First-principles data

gaseous Y(iPr-amd)3 (iPr-amd: N,N'-diisopropylacetamidinato) was studied in PBE0-D3(BJ), where its r_min(Y–N), centre to ligand equals 2.342 Å, its longest Y–N coordination distance at the Y center equals 2.369 Å, its q(Y) of the central atom, IAO equals 1.29 e and its net atomic charge of the central yttrium atom by Bader partitioning equals 2.23 e.